crystal & case & functional & remark & V 3d share of the orbital emptied by vertical ionization [%] & Cl 3p share of the orbital emptied by vertical ionization [%] & root-mean-square radius of the orbital emptied by vertical ionization [Å] \\
\hline
gaseous VCl3(NiPr2) & name: trichloro(diisopropylamido)vanadium & ωB97M-V//ωB97X-D3(BJ) & spin-contaminated & 75 & 20 & 1.3 \\